Simulation summary

| formula | space group | case | theory | result | measured |
|---|---|---|---|---|---|
| MgSe | #136 | ε_biax = +1.6% in the (100) plane | G0W0+BSE | refractive index at 589 nm with excitons 2.207 | unstrained MgSe (phase not stated): refractive index 2.42 (at 589 nm) |
| K2ScSbS4 | P2/m | - | SevenNet-0+D3(BJ) (machine-learned potential) | volume 23.9 Å³ per atom | - |